wurtzite InBi; DFT-PBE; shear modulus (VRH average): 13.59 GPa; Young's modulus E in the Hill approximation: 35.49 GPa; elastic tensor component C11: 50.22 GPa; elastic tensor component C12: 24.01 GPa; elastic tensor component C13: 16.60 GPa; elastic tensor component C33: 59.47 GPa
LiAg2Al [Fm-3m]; PET-MAD-S 1.6 (machine-learned potential); shear modulus (VRH average): 37.10 GPa; Young's modulus E in the Hill approximation: 95.98 GPa; elastic tensor component C11: 100.0 GPa; elastic tensor component C12: 66.26 GPa; elastic tensor component C44: 62.40 GPa; ν (Hill average): 0.294
YGe2NbO8 [No. 82]; DFT-PBE; shear modulus (VRH average): 67.94 GPa; Young's modulus E in the Hill approximation: 181.0 GPa; elastic tensor component C11: 337.8 GPa; elastic tensor component C12: 152.5 GPa; elastic tensor component C13: 112.1 GPa
ScPO4 [No. 82]; PBE+D3(BJ)-ATM; shear modulus (VRH average): 5.83 GPa; Young's modulus E in the Hill approximation: 14.00 GPa; elastic tensor component C11: 26.48 GPa; elastic tensor component C12: -11.98 GPa; elastic tensor component C13: 4.74 GPa
CsTe2O6 [No. 166]; DFT-PBE; shear modulus (VRH average): 65.86 GPa; Young's modulus E in the Hill approximation: 162.0 GPa; elastic tensor component C11: 194.8 GPa; elastic tensor component C12: 51.95 GPa; elastic tensor component C13: 55.94 GPa; elastic tensor component C33: 182.3 GPa
Cd2ZnSTe2 [No. 156]; MACE-MPA-0+D3(BJ) (machine-learned potential); shear modulus (VRH average): 10.14 GPa; Young's modulus E in the Hill approximation: 28.10 GPa; elastic tensor component C11: 53.94 GPa; elastic tensor component C12: 35.39 GPa; elastic tensor component C13: 27.51 GPa; elastic tensor component C33: 82.55 GPa
β-Hg; PET-MAD-S 1.6 (machine-learned potential) (remark: doubtful: it relaxed to a cell whose proportions differ from the given one's by over 8%); shear modulus (VRH average): 2.57 GPa; Young's modulus E in the Hill approximation: 7.40 GPa; elastic tensor component C11: 22.04 GPa; elastic tensor component C12: 19.72 GPa; elastic tensor component C13: 19.59 GPa; elastic tensor component C33: 22.15 GPa [lab value: Hg (solid, R-3m): Young's modulus = 27.4 GPa (83 K)]
MgO [Fm-3m]; DFT (r2SCAN); shear modulus (VRH average): 135.2 GPa; Young's modulus E in the Hill approximation: 319.3 GPa; elastic tensor component C11: 311.1 GPa; elastic tensor component C12: 94.67 GPa; elastic tensor component C44: 156.8 GPa [lab value: shear modulus = 130 GPa (rock salt, 293 K), Young's modulus = 310 GPa (ceramic, 298 K), C11 = 289.2 GPa (rock-salt, single crystal, 293 K), C12 = 95.36 GPa (single crystal, 298 K), C44 = 151.4 GPa (NaCl type, single crystal)]
SbGa3O6 [No. 146]; SevenNet-l3i5+D3(BJ) (machine-learned potential); shear modulus (VRH average): 60.62 GPa; Young's modulus E in the Hill approximation: 160.9 GPa; elastic tensor component C11: 269.9 GPa; elastic tensor component C12: 143.4 GPa; elastic tensor component C13: 92.40 GPa; elastic tensor component C33: 221.9 GPa
TiSnS3Se [No. 156]; PET-OMat-S+D3(BJ) (machine-learned potential); shear modulus (VRH average): 19.97 GPa; Young's modulus E in the Hill approximation: 51.15 GPa; elastic tensor component C11: 122.4 GPa; elastic tensor component C12: 38.31 GPa; elastic tensor component C13: 13.87 GPa; elastic tensor component C33: 38.03 GPa
YGaAlN3 [No. 8]; PET-OMAD-S (machine-learned potential); shear modulus (VRH average): 66.53 GPa; Young's modulus E in the Hill approximation: 175.4 GPa; highest Gamma-point phonon wavenumber of the calculated cell: 728.5 cm^-1; energy relative to the Cc ordering: 1.980 meV atom⁻¹
Al2PAs [No. 115]; PET-OMat-S (machine-learned potential); shear modulus (VRH average): 42.58 GPa; Young's modulus E in the Hill approximation: 107.1 GPa; elastic tensor component C11: 139.3 GPa; elastic tensor component C12: 28.22 GPa; elastic tensor component C13: 54.18 GPa; elastic tensor component C33: 112.7 GPa